DFT results

orthorhombic Mg1 Pb1 (1 0 0) (Pmma) (10.7-Å-thick slab) was studied in PBEsol, where its average nearest-neighbor distance equals 3.141 Å, its z_max − z_min of the slab's atomic positions equals 7.857 Å and its minimum atomic pair distance r_min equals 3.120 Å.
The (010) surface of Ga2AlSb3 (Imm2) (19.5 Å film) was studied in PBEsol, where its average nearest-neighbor distance equals 2.644 Å, its z_max − z_min of the slab's atomic positions equals 17.91 Å and its minimum atomic pair distance r_min equals 2.621 Å.